CaIrAl (Pnma); DFT (r2SCAN); shear modulus: 33 GPa; Young's modulus: 90 GPa